Calculated properties

Calculations on a substitutional Sb impurity at the Si site in C54 titanium disilicide [Fddd] with RPBE (remark: not checked against measurements) yield a lowest principal value of the elastic dipole (positive if it expands the crystal) of 8.2 eV, a middle principal value of the elastic dipole (positive if it expands the crystal) of 8.6 eV and a highest principal value of the elastic dipole (positive if it expands the crystal) of 9.5 eV.
With HSE06, we obtain for a complex of a substitutional C impurity at the O site and the F interstitial in low quartz (silica) (energetically preferred configuration in each charge state) (remark: the supercell may bias an open shell's anisotropy; not checked against measurements) a lowest principal value of the elastic dipole (positive if it expands the crystal) (charge 0) of 0.5 eV, a middle principal value of the elastic dipole (positive if it expands the crystal) (charge 0) of 3.0 eV and a highest principal value of the elastic dipole (positive if it expands the crystal) (charge 0) of 7.2 eV.